Crystal, Space group, Method, Result, experiment
cubic boron arsenide, -, HSE03, theoretical lowest direct bandgap 3.927 eV, "smallest direct gap 4.12 eV (298 K, ellipsometry)"
In2GaP2As, P3m1, WC, E_form -0.22 eV atom⁻¹, -